InGaB2As3Sb in P1 by r²SCAN+D3(BJ) (remark: doubtful: it includes the strain energy of another functional's geometry) -> energy relative to the composition-weighted average of In2B2As3Sb and Ga2B2As3Sb in their Cm forms 15.81 meV/atom